* substitutional N on an O site near the amorphous HfO₂/amorphous InGaZn₄O₇ interface, 0.7 Å from interface 2 in a-HfO₂, coordinated by 3 Hf: HSE06 (remark: one site in one model; the defect moves or rebonds away from this site; includes a wider rearrangement of the stack; not converged with the cell's size; its depth differs with its charge; this method missed its lab check; includes rebonding) vertical level above valence band of amorphous InGaZn4O7 (charge +5 to +4) 3.18 eV, vertical level above valence band of amorphous InGaZn4O7 (charge +4 to +5) 0.46 eV, mass-weighted displacement ΔQ between the charge states (+5/+4) 9.1 amu^½ Å
* substitutional N on an O site near the amorphous Al₂O₃/amorphous InGaZn₄O₇ interface, site with 2 Al and 2 Zn neighbors in amorphous Al₂O₃, 0.0 Å away from interface 1: HSE06 (remark: one site in one model; a metastable level; this method missed its lab check; includes rebonding) vertical level above valence band of amorphous InGaZn4O7 (charge 0 to -1) 2.87 eV, relaxation energy after the vertical transition (charge 0 to -1) 1.48 eV, vertical level above valence band of amorphous InGaZn4O7 (charge -1 to 0) 0.15 eV, relaxation energy after the vertical transition (charge -1 to 0) 1.24 eV, mass-weighted displacement ΔQ between the charge states (0/-1) 6.2 amu^½ Å